Computed values

rev-vdW-DF2 predicts that CH3CH(CH3)OH(ads) → CH3C(CH3)OH(ads) + H(ads) on Ru(0001) at a PhEt precoverage of 1.3 nm⁻² (1.59 nm² cell, PhEt: ethylbenzene) (remark: this method missed its lab check on clean surfaces' barriers; any barrier to entering the layer is left out) has an energy of the transition state relative to the gas-phase reactant of -0.02 eV.
rev-vdW-DF2 gives *HCHO → *HCO + *H on PF3*-precovered Rh(111), 3.0 PF3* nm⁻² (supercell area of 1.01 nm²) (remark: this method missed its lab check on clean surfaces' barriers; any barrier to entering the layer is left out) an energy of the transition state relative to the gas-phase reactant of -1.01 eV.
rev-vdW-DF2 gives the fragmentation of surface-bound Zn(C2H5)2 into surface-bound Zn(C2H5) and C2H5 on the (111) face of iridium initially covered by 4.8 C2H5/nm² (supercell area of 1.03 nm²) (remark: this method missed its lab check on clean surfaces' barriers) an energy of the transition state relative to the gas-phase reactant of -0.55 eV and an energy of the transition state less that on the clean surface, both relative to the gas of 1.28 eV.
optB88-vdW//rev-vdW-DF2 predicts that CH3CH(CH3)OH* dissociation into CH3CH(CH3)O* + H* on the Mo(110) surface at an acac coverage of 2.3 nm⁻² (1.75 nm² cell, acac: acetylacetonate) (remark: the same calculation in rev-vdW-DF2 missed its lab check on clean surfaces' barriers; the layer has a lower arrangement that the search missed; any barrier to entering the layer is left out) has an energy of the transition state relative to the gas-phase reactant of -0.47 eV.
r2SCAN+rVV10//rev-vdW-DF2 predicts that the reaction HI* → H* + I* on Si-terminated tetragonal MoSi2(112) precovered with 6.5 I per nm² (supercell area of 1.24 nm²) (remark: the same calculation in rev-vdW-DF2 missed its lab check on clean surfaces' barriers; the layer has a lower arrangement that the search missed; the surface itself rearranges) has an energy of the transition state relative to the gas-phase reactant of 0.11 eV and an energy of the transition state less that on the clean surface, both relative to the gas of 0.38 eV.
RPBE//rev-vdW-DF2 gives the reaction Ni(CH2CHCH2)(Cp)* → Ni(CH2CHCH)(Cp)* + H* on Ni/Si-terminated NiSi(111) precovered with 5.2 Cl per nm² (supercell area of 1.16 nm²) (remark: the layer rearranges into a higher form than its reference, and a lower one may exist; the search may have missed a lower arrangement of the layer; the barrier may be too low, as DFT didn't follow the whole path; any barrier to entering the layer is left out) an energy of the transition state relative to the gas-phase reactant of 1.72 eV.
RPBE//rev-vdW-DF2 gives SiCl4* → SiCl3* + Cl* on the Ni-terminated (100) surface of δ-Ni2Si (b < a < c setting) with 3.8 SiCl/nm² preadsorbed (supercell area of 1.05 nm²) (remark: any barrier to entering the layer is left out; the saddle is mainly another motion than the bond's breaking) an energy of the transition state relative to the gas-phase reactant of 1.03 eV.
RPBE//rev-vdW-DF2 gives SiH3CH3* ⟶ SiH2CH3* + H* on a 4.0 nm⁻² Cp-precovered, Si-terminated CoSi2(111) surface (supercell area of 1.49 nm²) (remark: the layer has a lower arrangement that the search missed; the barrier may be too high, as the path starts above the reactants' lowest state; the saddle is mainly another motion than the bond's breaking) an energy of the transition state relative to the gas-phase reactant of 2.09 eV.
optB88-vdW//rev-vdW-DF2 predicts that the reaction Al(CH3)2Cl* → Al(CH3)Cl* + CH3* on Al-terminated θ-CuAl2(001) precovered with 3.8 (Cp) per nm² (supercell area of 1.83 nm²) (remark: the same calculation in rev-vdW-DF2 missed its lab check on clean surfaces' barriers; the barrier may be far too high, as the path may not begin at the reactant's lowest pose; the layer rearranges into a higher form than its reference, and a lower one may exist; the search may have missed a lower arrangement of the layer) has an energy of the transition state relative to the gas-phase reactant of 0.56 eV.
optB88-vdW//rev-vdW-DF2 gives the surface reaction Si2H6_ad → SiH3SiH2_ad + H_ad on Si-terminated WSi2(112) (tetragonal phase) in the presence of 6.4 coadsorbed Br per nm² (supercell area of 1.24 nm²) (remark: the same calculation in rev-vdW-DF2 missed its lab check on clean surfaces' barriers; the layer has a lower arrangement that the search missed; the saddle has no imaginary mode on a rigid slab; the surface itself rearranges; the saddle is mainly another motion than the bond's breaking) an energy of the transition state relative to the gas-phase reactant of 0.70 eV and an energy of the transition state less that on the clean surface, both relative to the gas of 0.78 eV.
rev-vdW-DF2 predicts that the reaction Al(C2H5)2(EtCp)* → Al(C2H5)(EtCp)* + C2H5* on Al/Ru-terminated RuAl(110) (remark: this method missed its lab check) has an energy of the transition state relative to the gas-phase reactant of -3.20 eV.
optB88-vdW//rev-vdW-DF2 predicts that the SiH3Cl* → SiH3* + Cl* step on Co/Si-terminated CoSi(100) carrying 3.2 preadsorbed N,N'-dimethylacetamidinate (Me-amd) ligands per nm² (1.56 nm² cell, Me-amd: N,N'-dimethylacetamidinate) (remark: the same calculation in rev-vdW-DF2 missed its lab check on clean surfaces' barriers; the layer has a lower arrangement that the search missed) has an energy of the transition state relative to the gas-phase reactant of 0.04 eV.
RPBE//rev-vdW-DF2 predicts that the reaction SiCl4* → SiCl3* + Cl* on Si-terminated NiSi2(111) precovered with 15.6 Si per nm² (1.15 nm² cell) has an energy of the transition state relative to the gas-phase reactant of 1.27 eV and an energy of the transition state less that on the clean surface, both relative to the gas of 0.00 eV.
rev-vdW-DF2 gives the reaction RuCl2(CO)3* → RuCl(CO)3* + Cl* on Ru/Si-terminated CsCl-type RuSi(110) precovered with 3.1 N(CH3)2 per nm² (0.97 nm² cell) (remark: this method missed its lab check on clean surfaces' barriers; the barrier may be too high, as the path starts above the reactants' lowest state; the surface itself rearranges) an energy of the transition state relative to the gas-phase reactant of -1.91 eV and an energy of the transition state less that on the clean surface, both relative to the gas of 0.97 eV.
optB88-vdW//rev-vdW-DF2 predicts that H loss from Si3H8* to give SiH3SiHSiH3* and H* on the Si-terminated (10-12) facet of TaSi2 already carrying 15.7 F adatoms per nm² (supercell area of 1.53 nm²) (remark: the same calculation in rev-vdW-DF2 missed its lab check on clean surfaces' barriers; the layer has a lower arrangement that the search missed; the surface itself rearranges; counts from the reactant's rearranged layer; the top may be too high, as its layer is in a higher form than the reactant's; the search may have missed a lower arrangement of the layer; may include a further rebuilding of the surface) has an energy of the transition state relative to the gas-phase reactant of 0.72 eV.
RPBE//rev-vdW-DF2 predicts that the reaction SiH3Cl* → SiH2Cl* + H* on Si-terminated MnP-type RhSi(011) (axes b < a < c) precovered with 15.2 F per nm² (1.58 nm² cell) (remark: the layer has a lower arrangement that the search missed; the surface itself rearranges; counts from the reactant's rearranged layer; the top may be too high, as its layer is in a higher form than the reactant's; may include a further rebuilding of the surface; the layer is metastable; a lower path, on which other bonds change too, may exist; only an estimate, as no saddle converged; a reactant or product has no intact minimum) has an energy of the transition state relative to the gas-phase reactant of 3.30 eV.